CuBS2 (I-42d) by r²SCAN → electron density-of-states effective mass 0.47 mₑ, electron effective density of states (Nc) at room temperature 8.1e+18 cm⁻³, E_CB2 − E_CB1 1.14 eV, valence-band hole effective mass 0.98 mₑ, hole density-of-states effective mass 0.96 mₑ, effective DOS Nv (T = 300 K) 2.4e+19 cm⁻³
C6H10N2Na2O10S2Zn (P21/c) by r2SCAN+rVV10 → elastic stiffness C46 -1.8 GPa
Zn2CuTa (P4mm) by r²SCAN → average interband dielectric loss factor ε″ over the 800–2500 nm band 31
Au5PdSr6 (Cmmm) by r²SCAN → shortest Sr–Au bond length 3.25 angstrom, shortest Sr–Pd bond length 3.26 angstrom
CeSe2O6 (P21/c) by r²SCAN → convex hull distance ΔE_hull 0.0 meV atom⁻¹, cohesion energy 4.68 eV per atom, mass density 4.90 g/cm³
Rb5YbO4 (Pmmn) by HSE → computed minimum direct band gap 3.02 eV
Ir3Co (I4/mmm) by r²SCAN → total magnetic moment per atom 0.66 μB/atom
half-Heusler BiPtEr by r²SCAN (remark: metallic, and in good metals electrons carry most of the heat) → bulk modulus divided by modulus of rigidity 2.14, vl 3.58 km/s, transverse elastic wave velocity vt 1.92 km/s, Debye velocity 2.14 km/s, Debye temperature TD 220 K, minimum lattice thermal conductivity κ_min 0.49 W/m-K
C14H12BrNO (P21) by r2SCAN+rVV10 → shortest H–N bond length 1.01 angstrom, shortest C–H bond length 1.08 angstrom, shortest C–O bond length 1.35 angstrom, shortest C–N bond length 1.37 angstrom, nearest-neighbour C–C distance 1.38 angstrom, shortest C–Br bond length 1.90 angstrom
Ga2Ir2Si (P-3m1) by r²SCAN → 5d-projected electron count per Ir site in the occupied bands 8.1, occupied Ir 5d band centre relative to EF -3.38 eV, 4s-projected electron count per Ga site in the occupied bands 1.0, occupied Ga 4s band centre relative to EF -7.59 eV, 4p-projected electron count per Ga site in the occupied bands 2.1, occupied Ga 4p band centre relative to EF -4.36 eV
AlAgSiS4 (I-4) by r²SCAN → electron band mass 0.44 mₑ
K2CeCl6 (C2/m) by HSE → computed minimum direct band gap 3.36 eV, computed Eg (with SOC) 3.28 eV
MoWTe2Se2 (P-3m1) by r2SCAN+rVV10 → mean Bader atomic volume of tungsten 14.9 Å^3, mean Bader atomic volume of molybdenum 15.5 Å^3, mean Bader atomic volume of tellurium 28.7 Å^3, mean Bader atomic volume of selenium 25.1 Å^3
Cu2Zn3(SO4)2(OH)6·4H2O (P-1) by r²SCAN → elastic stiffness C11 91.4 GPa, elastic stiffness C12 35.7 GPa, elastic stiffness C13 18.4 GPa, elastic stiffness C22 85.0 GPa, elastic stiffness C23 29.7 GPa, elastic stiffness C33 61.5 GPa
CeNi2Sn2 (I4/mmm) by r²SCAN → resistivity × MFP, worst axis 16.6 ×10⁻¹⁶ Ω m²
Ca2Cu5Au12 (R-3m) by r²SCAN → imaginary dielectric function ε2 (interband only) at 0.5 eV 89, imaginary dielectric function ε2 (interband only) at 0.75 eV 38, imaginary dielectric function ε2 (interband only) at 1 eV 23, imaginary dielectric function ε2 (interband only) at 1.25 eV 22, imaginary dielectric function ε2 (interband only) at 1.5 eV 17, imaginary dielectric function ε2 (interband only) at 2 eV 7.9
Rh2CaBaSi2 (P4mm) by r2SCAN+rVV10 → unscreened intraband plasma energy 2.90 eV, minimum Drude plasma frequency over polarization directions 2.84 eV, energy of the lowest plasmon mode 11.29 eV, opaque-surface solar absorptance α_sol 51 %, luminous transmittance of a 10 nm thick film 37 %, width of the hyperbolic frequency range 0.00 eV
LaRhBi (Pnma) by r²SCAN → shortest Rh–Bi bond length 2.78 angstrom, shortest La–Rh bond length 3.03 angstrom
La2Pd6Si (Immm) by r²SCAN → wavelength of the dip in reflectivity 480 nm, R at the reflectance dip 43 %
Ru2YAs2 (I4/mmm) by r²SCAN → mean Bader atomic volume of yttrium 15.6 Å^3, mean Bader atomic volume of ruthenium 17.9 Å^3, mean Bader atomic volume of arsenic 18.0 Å^3
V2BaCl6 (P-31m) by r2SCAN+U+rVV10 → computed minimum direct band gap 3.11 eV
RaCoF6 (P-1) by r2SCAN+U shifted to the HSE06 gap → n∞ 1.71, high-frequency dielectric constant 2.93, optical constant n at 589 nm 1.75, birefringence Δn at long wavelengths 0.025, birefringence Δn at 589 nm 0.027, Abbe coefficient 25
Ag4Sr3Ba (Pm) by r²SCAN → elastic stiffness C11 40.7 GPa, elastic stiffness C12 22.5 GPa, elastic stiffness C13 17.9 GPa, elastic stiffness C22 48.5 GPa, elastic stiffness C23 23.8 GPa, elastic stiffness C33 42.0 GPa
Sc5Ga2As2 (Cmce) by r²SCAN → magnitude of the As quadrupole coupling constant 10.1 MHz, max. NQR freq. (As) 5.18 MHz
OsNiSrO6 (P312) by r2SCAN+U → electron band mass 0.80 mₑ
NiCuSe2 (P-1) by r²SCAN → volume-specific absorption cross-section σ_abs/V of a small sphere in H₂O (400–700 nm) 26 μm²/μm³, volume-specific absorption cross-section σ_abs/V of a small sphere in H₂O (700–1350 nm) 7.3 μm²/μm³
Zn2Au4Ce (I4/mmm) by r²SCAN → mean Bader atomic volume of cerium 19.1 Å^3, mean Bader atomic volume of gold 21.5 Å^3, mean Bader atomic volume of zinc 13.0 Å^3
InCdSbTe (R3m) by r2SCAN+rVV10 → Vzz at the Sb nucleus -7.62 ×10²¹ V/m², ηQ(Sb) 0.00, magnitude of the Sb quadrupole coupling constant 100 MHz, max. NQR freq. (Sb) 30.0 MHz, Vzz at the Te nucleus 9.94 ×10²¹ V/m², ηQ(Te) 0.00
Ca2YSbO6 (R-3) by r²SCAN → effective hole mass parallel to the ab plane 2.3 mₑ, mh* (∥ c) 3.0 mₑ
ZrRb3S3 (C2/m) by r2SCAN+rVV10 → electron band mass 0.74 mₑ
chi-phase Re24Ti5 by r²SCAN → real part of the dielectric constant at a wavelength of 633 nm 8.6, imaginary dielectric function ε2(633 nm) 42
MgZnGa (P-6m2) by r²SCAN → mean Bader atomic volume of magnesium 6.5 Å^3, mean Bader atomic volume of zinc 21.2 Å^3, mean Bader atomic volume of gallium 24.6 Å^3